SCAN run on WRu (space group P4/nmm) finished: DOS near E_F (about ±0.2 eV) = 1.001 states/eV per atom, mean carrier speed at the Fermi energy = 4.397 10⁵ m/s
DFT-LDA run on LaCoGa₅ (space group P4/mmm, No. 123) finished: DOS near E_F (about ±0.2 eV) = 0.365 states/eV per atom
BLYP run on La₂Ni₃ZnSb₄ (space group P4̄m2, No. 115), uniaxial [110] strain of +1%, laterally clamped (remark: doubtful: the average over energy may be far from the value at the Fermi level itself, and can even change the other way) finished: DOS near E_F (about ±0.2 eV) = 0.414 states/eV per atom
BLYP run on Cu₈Ge (space group I4/mmm, No. 139) finished: DOS near E_F (about ±0.2 eV) = 0.271 states/eV per atom
HSE12 run on TiNi4Al5 (space group P4/mmm), +2% biaxial strain in the (001) plane, other dimensions held finished: DOS near E_F (about ±0.2 eV) = 0.248 states/eV per atom
v2-sregTM run on In5N2Sb3 (space group Imm2) finished: DOS near E_F (about ±0.2 eV) = 0.258 states/eV per atom
DFT (r2SCAN) run on ZrTi2W (space group P4/mmm) finished: DOS near E_F (about ±0.2 eV) = 1.492 states/eV per atom, mean carrier speed at the Fermi energy = 2.977 10⁵ m/s
DFT (PBEsol) run on Sr₂RuZrO₆ (space group P4/mmm, No. 123) finished: DOS near E_F (about ±0.2 eV) = 0.352 states/eV per atom, spin polarization around the Fermi energy = -4.62 %
DFT (r2SCAN) run on RuCoGe2Si2 (space group R-3m) finished: DOS near E_F (about ±0.2 eV) = 0.303 states/eV per atom
r2SCAN+D4 run on O (space group I4/mmm, No. 139) finished: DOS near E_F (about ±0.2 eV) = 0.380 states/eV per atom, mean carrier speed at the Fermi energy = 5.714 10⁵ m/s
v2-sregTM run on V₂GaB (space group P6₃/mmc, No. 194) finished: DOS near E_F (about ±0.2 eV) = 0.359 states/eV per atom
DFT (PBEsol) run on Mn₃Ge (space group Pm3̄m, No. 221), 120° magnetically ordered state finished: DOS near E_F (about ±0.2 eV) = 0.850 states/eV per atom, mean carrier speed at the Fermi energy = 2.101 10⁵ m/s, largest single-site spin moment (m_max) = 2.357 Bohr magnetons; vs experimental value: Mn3Ge (hexagonal, P63/mmc): ordered moment 2 μB (for Mn, neutron diffraction)
HSE03 run on Sc2MnCdC (space group P4/mmm) (remark: not the ground state; doubtful) finished: DOS near E_F (about ±0.2 eV) = 0.435 states/eV per atom
DFT (r2SCAN) run on InTe-II finished: DOS near E_F (about ±0.2 eV) = 0.480 states/eV per atom, mean carrier speed at the Fermi energy = 9.472 10⁵ m/s
DFT (PBEsol) run on TaCu5 (space group P-62m) finished: DOS near E_F (about ±0.2 eV) = 0.436 states/eV per atom
DFT (PBEsol) run on FePbSi (space group Ima2, No. 46) (remark: not the ground state) finished: DOS near E_F (about ±0.2 eV) = 0.547 states/eV per atom, spin polarization around the Fermi energy = -20.90 %, largest single-site spin moment (m_max) = 1.423 Bohr magnetons